Relaxed structures from a DFT study of these cases:
- B on C's site with added H near the interface of SiO2 on the polar faces of 4H-SiC
- B on C's site near the interface of SiO2 on the polar faces of 4H-SiC

They can include metastable forms and reference structures, such as a clean host or a free molecule. Learned potentials proposed many of the starting structures, and made any amorphous part.

A periodic cell (BC90H9O63Si120, charge -2), relaxed in HSE06:
283
Lattice="11.0972 0 0 -0.4268 11.089 0 -0.8096 0.6209 25.9901" pbc="T T T"
C 4.062 4.638 0.505
C 4.938 1.636 0.646
C 3.169 7.624 0.629
C 7.966 1.046 0.74
C 0.972 5.299 0.737
C 6.16 6.859 0.699
C 8.27 9.027 0.696
C 10.849 0.111 0.767
C 1.888 2.383 0.761
C 10.018 3.052 0.802
C 7.037 3.892 0.783
C 9.187 6.066 0.817
C 0.181 8.286 0.801
C 5.306 9.816 0.776
C 2.318 10.561 0.757
Si 3.629 2.901 1.242
Si 2.753 5.854 1.191
Si 5.74 5.129 1.307
Si 4.881 8.084 1.337
Si 7.034 10.324 1.283
Si 1.459 0.662 1.389
Si 6.601 2.177 1.363
Si 0.612 3.576 1.409
Si 8.74 4.319 1.411
Si 7.855 7.32 1.361
Si 1.892 8.818 1.351
Si 9.977 9.495 1.38
Si 4.036 11.042 1.369
Si 9.635 1.363 1.517
Si -0.223 6.585 1.455
C 3.624 2.908 3.147
C 2.752 5.847 3.13
C 1.466 0.666 3.249
C 6.598 2.154 3.235
C 5.73 5.111 3.198
C 7.875 7.317 3.236
C 4.884 8.066 3.202
C 1.902 8.806 3.22
C 9.987 9.516 3.241
C 7.035 10.309 3.186
C 4.037 11.038 3.23
C 9.606 1.386 3.342
C 0.623 3.606 3.275
C 8.74 4.356 3.273
C -0.218 6.572 3.299
Si 3.184 1.188 3.85
Si 2.346 4.129 3.835
Si 4.451 6.343 3.833
Si 6.59 8.572 3.844
Si 6.174 0.429 3.869
Si 8.302 2.63 3.906
Si 5.31 3.384 3.852
Si 10.452 4.843 3.91
Si 7.439 5.593 3.866
Si 1.501 7.083 3.879
Si 9.581 7.804 3.898
Si 3.61 9.301 3.859
Si 0.604 10.022 3.872
Si 8.724 10.747 3.909
Si 0.22 1.886 3.953
C 6.182 0.42 5.731
C 3.194 1.217 5.704
C 5.32 3.382 5.745
C 2.348 4.139 5.738
C 4.461 6.339 5.73
C 6.596 8.563 5.738
C 3.638 9.277 5.708
C 0.555 10.01 5.72
C 0.225 1.877 5.813
C 8.304 2.632 5.777
C 10.452 4.85 5.78
C 7.445 5.593 5.751
C 1.503 7.104 5.76
C 9.579 7.799 5.774
C 8.716 10.752 5.782
Si 1.561 0.582 6.446
Si 9.598 1.391 6.391
Si 6.585 2.125 6.384
Si 3.614 2.893 6.388
Si 0.649 3.611 6.386
Si 8.736 4.359 6.379
Si 5.73 5.106 6.366
Si 2.757 5.865 6.386
Si -0.197 6.589 6.375
Si 7.865 7.326 6.369
Si 4.884 8.07 6.373
Si 1.926 8.911 6.428
Si 10.001 9.528 6.395
Si 7.004 10.286 6.402
Si 4.003 11.021 6.39
H 2.283 10.526 6.999
C 5.734 5.106 8.249
C 7.867 7.329 8.244
C 1.427 0.701 8.34
C 9.563 1.395 8.265
C 6.602 2.153 8.264
C 3.607 2.917 8.292
C 0.646 3.637 8.266
C 8.74 4.365 8.257
C 2.762 5.852 8.287
C -0.217 6.579 8.252
C 4.9 8.037 8.272
C 1.884 8.756 8.322
C 10.022 9.532 8.287
C 7.05 10.267 8.293
B 4.068 11.033 8.321
Si 10.044 3.105 8.847
Si 7.003 3.86 8.834
Si 9.168 6.115 8.824
Si 7.862 0.917 8.911
Si 1.909 2.402 8.929
Si 4.029 4.617 8.913
Si 1.056 5.352 8.906
Si 6.165 6.824 8.886
Si 3.189 7.575 8.921
Si 0.201 8.292 8.906
Si 8.313 9.047 8.9
Si 5.334 9.771 8.937
Si 2.312 10.524 8.894
Si -0.676 11.276 8.914
Si 4.893 1.68 8.956
C 10.054 3.094 10.715
C 6.988 3.851 10.692
C 9.165 6.12 10.678
C 7.872 0.923 10.834
C 1.912 2.414 10.847
C 4.039 4.617 10.83
C 1.054 5.346 10.825
C 6.17 6.826 10.792
C 3.198 7.572 10.837
C 0.189 8.294 10.806
C 8.3 9.044 10.804
C 2.306 10.522 10.834
C -0.679 11.274 10.815
C 4.883 1.677 10.907
C 5.326 9.767 10.863
Si 8.735 4.354 11.091
Si 1.472 0.671 11.41
Si 5.773 5.092 11.386
Si -0.256 6.564 11.395
Si 7.884 7.3 11.383
Si 1.896 8.808 11.421
Si 10.013 9.542 11.399
Si 7.021 10.276 11.444
Si 9.582 1.424 11.45
Si 6.603 2.168 11.455
Si 3.604 2.909 11.507
Si 0.608 3.622 11.454
Si 2.767 5.85 11.451
Si 4.907 8.059 11.471
Si 4.016 10.999 11.453
C 8.741 4.338 12.819
C 1.471 0.682 13.281
C 5.818 5.08 13.277
C -0.285 6.53 13.304
C 7.902 7.269 13.288
C 1.876 8.791 13.308
C 10.016 9.558 13.276
C 7.026 10.281 13.342
C 9.582 1.456 13.44
C 6.626 2.18 13.398
C 0.563 3.629 13.419
C 2.784 5.858 13.366
C 4.92 8.05 13.423
C 4.02 10.981 13.408
C 3.58 2.927 13.48
Si 10.195 4.794 13.844
Si 7.639 5.437 13.79
Si 9.598 7.813 13.845
Si 8.357 2.882 13.876
Si 4.553 6.297 13.922
Si 1.421 7.069 13.897
Si 0.619 10.046 13.886
Si 8.731 10.778 13.932
Si 6.167 0.428 13.96
Si 3.162 1.147 13.961
Si 0.222 1.876 13.995
Si 5.349 3.413 13.962
Si 2.247 4.196 14.041
Si 6.664 8.526 13.961
Si 3.556 9.219 14.028
C 8.722 4.41 15.135
H 1.259 7.126 15.347
O 9.542 7.939 15.482
O 0.668 10.211 15.539
O 6.065 0.439 15.588
O 2.952 1.03 15.6
O 5.512 3.625 15.602
O 4.781 6.157 15.561
O 6.995 8.56 15.6
O 8.741 10.515 15.571
O 0.419 1.659 15.668
O 1.995 4.485 15.668
O 3.328 8.947 15.661
Si 8.492 9.002 16.118
Si 1.526 0.545 16.211
H 8.705 4.454 16.219
Si 5.18 4.911 16.516
Si 6.212 0.756 17.14
H 10.395 1.75 17.069
Si 2.402 5.138 17.092
O 2.444 6.753 17.108
Si 3.074 8.25 17.106
O 7.442 1.782 17.333
O 3.88 4.574 17.42
O 4.882 1.475 17.743
O 6.264 5.276 17.659
O 8.75 8.947 17.692
O 4.527 8.193 17.804
O 1.22 11.493 17.82
O 10.017 1.562 17.94
O 6.054 10.422 17.882
O 2.08 9.094 18.072
O 1.506 4.598 18.329
Si 8.606 2.16 18.381
O 8.707 3.781 18.522
Si 5.567 9.079 18.643
O 8.935 6.483 18.717
Si 8.382 7.994 18.931
Si 1.475 10.322 18.931
O 6.772 8.083 19.05
Si 4.544 2.223 19.139
Si 5.864 5.041 19.247
O 2.983 2.609 19.281
O 5.469 3.49 19.428
Si 8.682 5.076 19.491
Si 1.881 3.72 19.648
H 4.821 5.942 19.724
O 0.069 10.018 19.659
O 8.181 1.458 19.776
O 4.853 9.557 19.998
O 7.206 5.232 20.136
O 0.524 3.019 20.184
O 2.505 10.665 20.158
O 4.954 1.166 20.278
O 9.043 8.596 20.261
O 9.774 4.857 20.653
Si 4.052 10.771 20.671
Si 10.091 9.686 20.817
O 2.435 4.66 20.875
Si 8.675 1.164 21.278
Si -0.516 3.604 21.292
O 9.249 10.977 21.307
O 9.544 2.461 21.727
O 1.047 6.692 21.758
O -0.243 9.005 22.069
O 7.347 0.941 22.193
Si 1.658 5.248 22.179
O 4.515 10.694 22.219
O 0.417 4.216 22.484
Si 0.195 7.628 22.771
Si 5.624 11.539 23.066
O 9.973 6.785 23.224
O 2.538 5.503 23.505
O 5.229 1.589 23.828
O 1.155 7.914 24.039
O 8.844 4.456 24.121
O 4.103 3.702 24.224
O 9.757 2.033 24.327
O 5.073 5.997 24.305
O 3.934 8.186 24.275
O 6.669 8.255 24.28
O 2.369 10.111 24.333
O 8.707 10.383 24.341
O 6.169 10.657 24.284
O -0.001 11.257 24.337
O 2.638 1.572 24.363
Si 9.591 5.874 24.502
Si 3.68 5.178 24.621
Si 4.081 2.209 24.763
Si 5.318 7.515 24.832
Si 2.442 8.563 24.782
Si 7.313 9.676 24.844
Si 1.498 11.322 24.916
Si 9.632 11.631 24.906
Si 8.804 3.12 25.077
O -0.096 5.68 25.311
O 7.453 2.143 25.351
O 8.542 6.753 25.369
H 0.99 3.019 25.659
H 6.263 4.505 25.68
H -0.652 8.854 25.698
H 4.469 10.447 25.675

A periodic cell (BC90H9O63Si120), relaxed in HSE06:
283
Lattice="11.0972 0 0 -0.4268 11.089 0 -0.8096 0.6209 25.9901" pbc="T T T"
C 4.064 4.637 0.504
C 4.939 1.636 0.648
C 3.173 7.625 0.629
C 7.97 1.047 0.732
C 0.974 5.3 0.729
C 6.163 6.863 0.701
C 8.281 9.029 0.702
C 10.854 0.113 0.772
C 1.891 2.382 0.764
C 10.019 3.052 0.799
C 7.04 3.895 0.776
C 9.19 6.068 0.811
C 0.187 8.289 0.807
C 5.311 9.817 0.781
C 2.323 10.562 0.763
Si 3.632 2.902 1.231
Si 2.756 5.853 1.174
Si 6.604 2.181 1.345
Si 5.742 5.13 1.293
Si 4.883 8.085 1.328
Si 1.898 8.819 1.343
Si 7.043 10.325 1.266
Si 1.462 0.662 1.382
Si 0.612 3.579 1.393
Si 8.743 4.321 1.396
Si -0.22 6.585 1.443
Si 7.86 7.321 1.351
Si 9.987 9.499 1.381
Si 4.041 11.045 1.36
Si 9.638 1.365 1.504
C 2.754 5.845 3.125
C 6.603 2.16 3.226
C 3.625 2.905 3.154
C 5.733 5.112 3.193
C 7.881 7.32 3.234
C 4.886 8.068 3.208
C 1.908 8.805 3.228
C 7.047 10.309 3.18
C 4.044 11.038 3.239
C 1.47 0.668 3.258
C 9.607 1.388 3.338
C 0.623 3.609 3.269
C 8.741 4.359 3.266
C -0.216 6.573 3.295
C 10.006 9.521 3.262
Si 6.195 0.435 3.83
Si 3.184 1.19 3.837
Si 5.314 3.388 3.838
Si 2.345 4.129 3.821
Si 4.452 6.34 3.82
Si 6.597 8.572 3.831
Si 3.612 9.297 3.846
Si 0.215 1.896 3.925
Si 8.304 2.636 3.89
Si 10.45 4.845 3.895
Si 7.441 5.596 3.854
Si 1.502 7.074 3.853
Si 9.586 7.804 3.891
Si 0.625 10.027 3.881
Si 8.734 10.749 3.9
C 6.225 0.431 5.711
C 3.19 1.183 5.729
C 5.315 3.38 5.738
C 2.343 4.13 5.731
C 7.443 5.596 5.745
C 4.455 6.339 5.722
C 1.498 7.08 5.75
C 6.593 8.565 5.731
C 3.619 9.297 5.731
C 0.206 1.897 5.8
C 8.304 2.637 5.769
C 10.447 4.851 5.772
C 9.588 7.808 5.772
C 0.629 10.031 5.777
C 8.734 10.752 5.779
Si 4.101 11.042 6.246
Si 1.486 0.668 6.407
Si 9.579 1.395 6.388
Si 6.595 2.147 6.378
Si 3.613 2.899 6.383
Si 0.642 3.63 6.384
Si 8.731 4.364 6.374
Si 5.73 5.109 6.359
Si 2.764 5.847 6.384
Si -0.214 6.58 6.373
Si 7.866 7.327 6.363
Si 4.889 8.06 6.366
Si 1.914 8.804 6.394
Si 10.017 9.53 6.404
Si 7.029 10.272 6.396
H 3.08 10.823 7.6
C 5.724 5.1 8.241
C -0.221 6.576 8.248
C 7.859 7.329 8.237
C 1.448 0.672 8.311
C 9.556 1.392 8.259
C 6.58 2.139 8.258
C 3.586 2.926 8.28
C 0.634 3.628 8.261
C 8.728 4.36 8.25
C 2.747 5.852 8.281
C 4.886 8.016 8.259
C 1.885 8.787 8.296
C 10.01 9.532 8.287
C 7.02 10.268 8.287
B 4.03 11.025 8.282
Si 6.993 3.857 8.835
Si 9.157 6.112 8.826
Si 7.853 0.914 8.918
Si 4.86 1.719 8.946
Si 1.898 2.406 8.932
Si 10.03 3.105 8.851
Si 4.021 4.626 8.917
Si 1.045 5.345 8.913
Si 6.164 6.81 8.887
Si 3.18 7.565 8.924
Si 0.183 8.286 8.908
Si 8.297 9.042 8.904
Si 5.319 9.717 8.92
Si -0.692 11.272 8.914
Si 2.224 10.492 9.026
C 10.044 3.092 10.711
C 6.976 3.848 10.686
C 9.155 6.119 10.673
C 7.864 0.921 10.828
C 1.899 2.409 10.839
C 4.029 4.613 10.825
C 1.044 5.341 10.822
C 6.159 6.826 10.785
C 3.184 7.569 10.83
C 0.184 8.291 10.799
C 8.289 9.043 10.799
C 5.307 9.773 10.834
C -0.683 11.275 10.807
C 4.871 1.666 10.883
C 2.299 10.519 10.87
Si 8.724 4.353 11.094
Si 1.448 0.685 11.435
Si 5.763 5.091 11.39
Si -0.268 6.557 11.402
Si 7.874 7.297 11.388
Si 1.881 8.784 11.448
Si 10.003 9.541 11.401
Si 7.012 10.276 11.444
Si 9.572 1.426 11.459
Si 6.596 2.167 11.457
Si 3.592 2.906 11.511
Si 0.593 3.621 11.463
Si 2.756 5.843 11.459
Si 4.896 8.056 11.472
Si 4.021 11.001 11.48
C 8.73 4.336 12.817
C 1.461 0.68 13.284
C 5.809 5.079 13.269
C -0.295 6.528 13.301
C 7.892 7.266 13.283
C 1.865 8.788 13.315
C 10.007 9.556 13.269
C 7.012 10.278 13.332
C 9.572 1.452 13.436
C 6.614 2.177 13.387
C 0.553 3.625 13.415
C 2.774 5.856 13.363
C 4.911 8.051 13.412
C 4.012 10.979 13.407
C 3.571 2.923 13.47
Si 10.182 4.791 13.848
Si 7.629 5.434 13.792
Si 9.586 7.811 13.847
Si 8.346 2.881 13.878
Si 4.547 6.294 13.925
Si 1.409 7.062 13.908
Si 0.606 10.044 13.896
Si 8.719 10.774 13.933
Si 6.162 0.428 13.97
Si 3.153 1.146 13.968
Si 0.211 1.875 14.006
Si 5.34 3.413 13.964
Si 2.236 4.195 14.047
Si 6.656 8.524 13.962
Si 3.549 9.213 14.041
C 8.709 4.407 15.134
H 1.245 7.122 15.355
O 9.531 7.94 15.477
O 0.657 10.214 15.539
O 6.058 0.442 15.586
O 2.944 1.025 15.598
O 5.506 3.628 15.594
O 4.785 6.158 15.553
O 6.986 8.558 15.592
O 8.728 10.51 15.563
O 0.417 1.66 15.665
O 1.982 4.485 15.662
O 3.321 8.939 15.658
Si 8.481 9 16.127
Si 1.52 0.544 16.225
H 8.691 4.449 16.218
Si 5.177 4.911 16.52
Si 6.213 0.75 17.148
H 10.393 1.766 17.09
Si 2.392 5.136 17.096
O 2.437 6.75 17.094
Si 3.07 8.246 17.117
O 7.444 1.774 17.326
O 3.87 4.569 17.405
O 4.881 1.466 17.746
O 6.26 5.275 17.655
O 8.744 8.944 17.693
O 4.526 8.188 17.801
O 1.218 11.494 17.825
O 6.056 10.409 17.869
O 10.011 1.552 17.95
O 2.074 9.097 18.067
O 1.499 4.59 18.328
Si 8.601 2.159 18.385
O 8.705 3.781 18.51
Si 5.567 9.071 18.645
O 8.938 6.481 18.712
Si 8.381 7.988 18.938
Si 1.472 10.32 18.94
O 6.771 8.075 19.048
Si 4.543 2.219 19.143
Si 5.867 5.038 19.25
O 2.982 2.605 19.275
O 5.469 3.487 19.419
Si 8.684 5.074 19.486
Si 1.879 3.712 19.65
H 4.819 5.939 19.721
O 0.063 10.018 19.656
O 8.171 1.462 19.781
O 4.853 9.556 19.994
O 7.21 5.229 20.133
O 0.525 3.01 20.189
O 2.503 10.659 20.164
O 4.95 1.164 20.286
O 9.042 8.595 20.265
O 9.777 4.852 20.647
Si 4.051 10.767 20.673
Si 10.087 9.689 20.816
O 2.433 4.657 20.873
Si 8.673 1.165 21.279
Si -0.517 3.6 21.291
O 9.246 10.978 21.31
O 9.541 2.461 21.736
O 1.057 6.699 21.759
O -0.24 9.014 22.07
O 7.35 0.937 22.204
Si 1.655 5.247 22.172
O 4.518 10.684 22.222
O 0.413 4.221 22.485
Si 0.2 7.636 22.761
Si 5.627 11.53 23.064
O 9.979 6.792 23.22
O 2.537 5.499 23.506
O 5.23 1.573 23.84
O 1.153 7.922 24.043
O 8.839 4.463 24.124
O 4.12 3.703 24.232
O 9.768 2.036 24.335
O 5.079 5.997 24.314
O 3.939 8.187 24.279
O 6.681 8.249 24.29
O 2.385 10.118 24.344
O 8.715 10.382 24.348
O 6.17 10.654 24.295
O 0.004 11.25 24.346
O 2.632 1.584 24.374
Si 9.598 5.878 24.489
Si 3.683 5.178 24.607
Si 4.084 2.207 24.754
Si 5.323 7.517 24.826
Si 2.444 8.565 24.77
Si 7.32 9.675 24.839
Si 1.504 11.325 24.912
Si 9.637 11.631 24.9
Si 8.806 3.123 25.065
O 7.457 2.144 25.349
O -0.093 5.67 25.309
O 8.559 6.764 25.369
H 0.995 3.013 25.66
H 6.265 4.51 25.672
H -0.647 8.862 25.704
H 4.47 10.449 25.679
